Simulation summary

| Compound | System | Method | Remark | log10 of the upper-bound first-order rate constant (s⁻¹) at 300 °C under 100 Pa of N2 |
|---|---|---|---|---|
| gas-phase reaction SiH4 → SiH3 + H | - | a collision-limit estimate on ωB97M-V//PBE0-D3(BJ) with Lindemann falloff | not checked against measurements | -21.5 |
| gas-phase reaction AlH2(CH3CH(CH3)O) → AlH2 + CH3CH(CH3)O | - | a collision-limit estimate on r2SCAN-D4//PBE0-D3(BJ) with Lindemann falloff | not checked against measurements | -23.3 |
| gas-phase reaction WF5 → WF4 + F | - | a collision-limit estimate on ωB97M(2)//PBE0-D3(BJ) with Lindemann falloff | not checked against measurements | -23.9 |
| the gas-phase reaction Al(MeCp)(CH3)2 → Al(CH3)2 + MeCp | - | a collision-limit estimate on ωB97M(2)//PBE0-D3(BJ) with Lindemann falloff | not checked against measurements | -10.8 |
| gas-phase reaction WOI2 → WI2 + O | - | a collision-limit estimate on CCSD(T)//PBE0-D3(BJ) with Lindemann falloff | not checked against measurements | -52.1 |
| gas-phase reaction Hhfac → hfac + H | Hhfac: hexafluoroacetylacetone (enol), hfac: hexafluoroacetylacetonate | a collision-limit estimate on ωB97M-V//PBE0-D3(BJ) with Lindemann falloff | not checked against measurements | -20.4 |
| gas-phase reaction Al(CH3CH(CH3)O)(CH3)2 → Al(CH3CH(CH3)O)(CH3) + CH3 | - | a collision-limit estimate on ωB97M(2)//PBE0-D3(BJ) with Lindemann falloff | not checked against measurements | -14.0 |
| gas-phase reaction AlCl → Al + Cl | - | a collision-limit estimate on PBE0-D3(BJ) with Lindemann falloff | not checked against measurements | -38.1 |
| gas-phase reaction Al(N(CH3)2)2(dmap) → Al(N(CH3)2)(dmap) + N(CH3)2 | dmap: 1-dimethylamino-2-propoxide | a collision-limit estimate on ωB97M(2)//PBE0-D3(BJ) with Lindemann falloff | not checked against measurements | -16.1 |
| the gas-phase reaction Rh(Me-amd)(CO)2 → Rh(Me-amd)(CO) + CO | Me-amd: N,N'-dimethylacetamidinate | a collision-limit estimate on r2SCAN-D4//PBE0-D3(BJ) with Lindemann falloff | not checked against measurements | -4.0 |
| the gas-phase reaction NbF5 → NbF4 + F | - | a collision-limit estimate on CCSD(T)//PBE0-D3(BJ) with Lindemann falloff | not checked against measurements | -28.7 |
| gas-phase reaction Al(N(CH3)2)2(MeCp) → Al(N(CH3)2)(MeCp) + N(CH3)2 | - | a collision-limit estimate on ωB97M-V//PBE0-D3(BJ) with Lindemann falloff | not checked against measurements | -12.9 |